Computed values

Crystal, Space group, Case, Theory, Surface energy [J/m2]
C20H32CdN4O6S2, P-1, "(01-1) slab, terminated by H (out of C2O2NH2) over H, 2 H (out of NH2), C2H (out of C3H3), CH2 (out of C3H3), N (out of NH2), 3 H, H, H, C2O2NH (out of C2O2NH2) and C2OH2", r2SCAN+rVV10, 0.13
YCsP2O7, P21/c, "(010) slab, terminated by O over O, O and O", DFT (r2SCAN), 0.87
FeB-type YCu, Pnma, "(001) surface, ending in YCu over YCu", DFT (r2SCAN), 1.25
Ba2YCu5S6, C2/m, "(100) surface, ending in Ba over S", DFT (r2SCAN), 0.76